First-principles data

Compound & Case & Functional & Remark & Ionization energy [eV] \\
\hline
MoW2S5Se & neutral S antisite on the W site (SW) (next to 5 S and 1 Se) in a sheet, 27-atom cell & DFT-r2SCAN & doubtful & 5.4 \\